Simulation summary

[DFT-r2SCAN] A15 Fe: ħω_p (intraband, unscreened) = 5.55 eV, lowest bulk plasmon energy = 9.98 eV, fraction of incident sunlight absorbed by an opaque specimen = 38 %, visible transmittance T_vis at a film thickness of 10 nm = 19 %, mean imaginary dielectric constant ε₂ due to interband transitions at wavelengths of 800 to 2500 nm = 26 [experimental value: Fe (Im-3m): plasma energy = 4.1 eV]